crystal & symmetry & system & functional & remark & net spin moment of the cell [μB] & largest spin moment on one atom [μB] \\
\hline
trigonal F6 Mg1 Mo1 & P-31c, #163 & substitutional In on the Mo site (In_Mo), 1 in 6 & PBEsol+U & - & 9 & 1.543 \\
monoclinic Be1 Li1 N1 & P21/c, #14 & substitutional Ge on the N site (Ge_N), 1 in 16 & PBEsol & - & 1 & 0.162 \\
ZnInGeN3 & P21 & neutral Zn-on-Ge antisite, 36-atom cell & LDA & doubtful: the moment doesn't fit the electron count, so bands are partly filled on this k-mesh & 1.232 & 0.326 \\
monoclinic Ca7 Cu1 O12 Pt2 & C2, #5 & substitutional Bi on the Pt site (Bi_Pt), 1 in 4 & r2SCAN+D3(BJ)-ATM & - & 1 & 0.622 \\
CaSnO3 & Pnma & Bi substituting for Sn, 1 in 8 & LDA & - & 0.927 & 0.161 \\
langasite-type Ba3Ga3Si2TaO14 & - & substitutional Ge on the Ga site (Ge_Ga), 1 in 6 & r²SCAN & - & 1 & 0.177 \\
orthorhombic Ca2 O4 Pt1 & Pbam, #55 & substitutional N on the O site (N_O) (next to 2 Pt), 1 in 16 & LDA & - & 0.999 & 0.358 \\
Zn8Se3Te5 & P3m1 & Sb substituting for Te (site 5 of 5), 1 in 15 & r2SCAN+rVV10 & doubtful & 0.423 & 0.079 \\